{"formula": "bare cubic TaN(100), distorted", "case": "Al atom (bonded to 3 Cl, and to N of the surface) of intact adsorbed AlCl3, coverage 0.65 per nm²", "xc": "RPBE ΔSCF on r2SCAN+rVV10 geometries", "remark": "its lab check passed, but had no case like this; the thin slab distorts; the surface is metastable, as it has a lower form; the slab is probably too thin, so it may be 0.4 eV off; its calibration, in a metal, may not carry over", "BE(Al 2p3/2) relative to the Fermi edge with single-line experimental calibration [eV]": 75.29}
{"formula": "InGaZnO4 (amorphous)", "case": "O atom (neighbours Ga at 1.86 Å (which has 4 O), Zn at 1.99 Å (4 O), In at 2.14 Å (6 O); 2.71 Å from the defect) at an O vacancy (charge 0; the missing O was bonded to 3 In and 1 Zn; nearest metals In at 1.5 Å, In at 2.0 Å, In at 2.4 Å, Zn at 2.5 Å and Zn at 3.1 Å)", "xc": "LAK on r2SCAN geometries", "remark": "such values missed their lab check; a learned potential made the glass", "¹⁷O quadrupolar coupling constant C_Q [MHz]": 3.52, "electric field gradient asymmetry parameter": 0.61}
{"formula": "CuAl2", "sg": "I4/mcm", "case": "Cl trapped at a vacancy of Cu, Cl next to 4 Al and 2 Cu, one Al atom moved from its own site to a site of Cu, including the vacancy's formation, Cl taken from Cl2 gas, removed Cu referred to the pure element", "xc": "r2SCAN+rVV10 on rescaled r2SCAN geometries", "remark": "not checked against measurements", "energy of solution ΔE_sol (ZPE not included) [eV]": 1.54, "heat of solution with the ZPE correction calculated in r2SCAN [eV]": 1.56}
{"formula": "the aqueous oxidation of the Si-Ge bond of SiH2F-GeH3 (a cluster model of SiGe) by H2O2", "case": "3 further explicit waters, etchant at 1 mol/L, multistep oxidation", "xc": "PBE0-D3(BJ)/SMD//B3LYP-D4", "remark": "this method missed its lab check; the change with temperature is unreliable; ωB97M-V's barriers for Ge and SiGe are far above those from measured etch rates", "log10 of the per-bond transition state theory rate in s⁻¹ at 80 °C in 1 M etchant": 1.4}
{"formula": "bare (100) face of TiN", "case": "reaction benzaldehyde → C7H6O* (in which its C bonds to the surface's N), 1.16 nm² supercell, gas pressure 10 Pa", "xc": "transition-state theory on rev-vdW-DF2//r2SCAN+rVV10", "remark": "this method missed its lab check on sticking probabilities", "lg(k/s⁻¹) for the reaction starting from the adsorbed state, 250 °C": 4.2}
{"formula": "reaction Hf(N(CH3)2)2(NH2)* → Hf(N(CH3)2)(NH2)* + N(CH3)2* on Hf/N-terminated HfN(100)", "xc": "RPBE//rev-vdW-DF2", "remark": "the program warned about an electronic state", "activation energy (E_a) relative to the adsorbed reactant state [eV]": 0.75}
{"formula": "second transition state in the aqueous cleavage of the Si-H bond of SiH-H on an edge of a ten-atom cage cut from silicon and capped with H, as on a (100) face (a cluster model of silicon) by OH⁻", "case": "3 further explicit waters, etchant at 1 mol/L, associative path; at this point: Si-H breaks", "xc": "ωB97M-V/SMD//B3LYP-D4", "Si–H(leaving group) Wiberg bond index": 0.11, "IAO net charge q(Si) of the central atom [e]": 0.70, "net atomic charge of the leaving H from IAO population analysis [e]": -0.48}
{"formula": "gas-phase DEA reaction MoSCl3 + e⁻ → MoSCl2⁻ + Cl", "xc": "ωB97M-V//ωB97X-D3(BJ)", "remark": "not checked against measurements", "reaction threshold energy from thermochemistry at 0 K [eV]": 0.71}
{"formula": "Al2O3-on-Al0.25Ga0.75N heterostructure with (0001) substrate orientation", "case": "O atom (bonded to 3 Al at 1.72 to 1.93 Å; 3.0 Å from the defect's centre; 5.4 Å into the amorphous Al2O3 from the interface at the Ga face (0001) of Al0.25Ga0.75N) at an O vacancy (charge +2; 4.8 Å into the amorphous Al2O3 from the interface at the Ga face (0001) of Al0.25Ga0.75N) in a stack", "xc": "r2SCAN ΔSCF on HSE06 geometries", "remark": "atoms' shifts narrowly missed their lab check; one small model of the interface; the glass has partly ordered; includes a wider rearrangement of the stack", "change in the same atom's O 1s binding energy on introducing the defect [eV]": 1.32}
{"formula": "amorphous Si3N4 with surface densities of 4.3 NH2 and 4.3 NH per nm²", "case": "Mo(CO)6 adsorbed on a full inhibitor layer of 1,2,4-triazole (bound by triazole + NH2* → C2H2N3* + NH3; 3.4 per nm²), less one molecule per cell,, 1.16 nm² supercell", "xc": "transition-state theory on ωB97M-V//r2SCAN+rVV10", "remark": "not checked against measurements; one patch of a glass that a learned potential made; the slab has a lower form; with estimated vibrations", "k_B T² d ln k_des/dT for molecular desorption at 250 °C [eV]": 0.68, "log10 of the molecular desorption rate constant in s⁻¹ at 150 °C": 8.3, "log10 of the molecular desorption rate constant in s⁻¹ at 250 °C": 9.9, "log10 of the molecular desorption rate constant in s⁻¹ at 350 °C": 10.9}
{"formula": "Fd-3m Ge_(1−x)C_x with x = 1.56% (6.8×10²⁰ substitutional C atoms per cm³)", "case": "periodic arrangement of neutral dopant atoms, undoped bulk r2SCAN cell dimensions, without spin-orbit coupling, E_CBM evaluated at L", "xc": "HSE06 on r2SCAN geometries", "remark": "not checked against measurements; the band edge that is followed isn't the host's outermost in this method", "calculated host E_g without dopants [eV]": 0.734}
{"formula": "antipolar orthorhombic (Pbca) Hf0.5Zr0.5O2 co-doped with 6.25 cat.% La and 6.25 cat.% Ta", "case": "stress-free, Hf14Zr14La2Ta2O64 SQS supercell, one configuration", "xc": "r2SCAN+rVV10", "remark": "not checked against measurements", "smallest of the three pseudocubic lattice parameters [angstrom]": 5.050, "pseudocubic lattice parameter b_pc, with a_pc ≤ b_pc ≤ c_pc [angstrom]": 5.101, "length of the longest pseudocubic cell edge [angstrom]": 5.255}
{"formula": "TaN–monoclinic HfO2–TaN junction with all three layers (001)-oriented", "case": "O atom (bonded to 2 Hf at 1.91 to 1.94 Å with an angle of 134°; 3.2 Å into the monoclinic HfO2(001) from the electrode's outer plane) in a stack", "xc": "PBEsol ΔSCF on r2SCAN geometries", "remark": "atoms' shifts narrowly missed their lab check; one small model of the interface; the stack has a lower, rebuilt form; the shift's zero is unsure by a few tenths of an eV", "O 1s CLS vs. mean BE in m-HfO2(001) at 3–5.5 Å from the metal [eV]": -0.73, "ΔE_init(O 1s) relative to the mean binding energy 3–5.5 Å from the metal in monoclinic HfO2(001) [eV]": -0.76, "final-state (screening) contribution to the O 1s binding energy shift with respect to the average in monoclinic HfO2(001) at 3–5.5 Å from the metal [eV]": 0.03}
{"formula": "rearranged form of amorphous SiO2 with F", "case": "one impact of a neutral 50 eV Ar atom, incident along the normal, aimed at a point 0.1 Å from the middle of the widest gap between the top atoms, on a line that passes 1.84 Å from F 0.5 Å below the top and 1.56 Å from O 1.2 Å below the top, slab at 0 K, depths below the host's highest atom, negative above it", "xc": "r2SCAN molecular dynamics", "remark": "one trajectory, not a mean; a learned potential made the glass", "projectile depth after 27.2 fs [angstrom]": 1.69, "projectile depth after 31.9 fs [angstrom]": 2.30, "projectile depth after 41.7 fs [angstrom]": 3.35, "projectile depth after 43.1 fs [angstrom]": 3.46, "projectile depth after 72.7 fs [angstrom]": 5.09, "projectile depth after 138.9 fs [angstrom]": 6.60}
{"formula": "isolated Rh(ads) at step B (triangular microfacet) of Cu(111)", "xc": "PBEsol", "remark": "the adatom is metastable, as it's lower once it enters or rearranges the surface", "ΔE(terrace → step foot) [eV]": -1.114}
{"formula": "single gas-phase pair of neutral Mg and La atoms", "case": "ΔE = E_pair − ΣE_atom, lowest electronic state identified", "xc": "scalar-relativistic CCSD(T)", "remark": "not checked against measurements", "potential energy of interaction with the atoms 0.25 Å apart [eV]": 7195.0, "potential energy of interaction with the atoms 0.3 Å apart [eV]": 4786.5, "potential energy of interaction with the atoms 0.35 Å apart [eV]": 3290.1, "potential energy of interaction with the atoms 0.4 Å apart [eV]": 2308.4, "potential energy of interaction with the atoms 0.45 Å apart [eV]": 1666.8, "potential energy of interaction with the atoms 0.5 Å apart [eV]": 1240.4}